Task: estimate the hybrid DFT (HSE06) result for the (100) surface of Au2Cu13 [P-1] (10.7 Å film) (remark: doubtful: it includes the strain energy of another functional's geometry).
Answer: surface energy γ 1.5 J/m^2

Q: What does DFT (r2SCAN) give for the (1 0 0) facet of PdAuAg4 [C2/m] (12.8 Å film)?
A: The surface energy γ is 1.1 J/m^2.

Task: estimate the hybrid DFT (HSE06) result for the (1 1 0) facet of MoRu3Al2 [P4/mmm] (8.4 Å film) (remark: doubtful: it includes the strain energy of another functional's geometry).
Answer: surface energy γ 2.6 J/m^2

Task: estimate the optB88-vdW result for the (10-10) facet of RbTlI2 [R-3m] (5.8 Å film) (remark: doubtful: it includes the strain energy of another functional's geometry).
Answer: surface energy γ 0.3 J/m^2